Crystal	System	Functional	Pt–P nearest-neighbour bond length for charge +2 [Å]	Pt–P nearest-neighbour bond length for charge +1 [Å]	Pt–P nearest-neighbour bond length for charge 0 [Å]
cubic AlP	Pt_i center	DD-RSH-CAM	2.17	2.32	2.38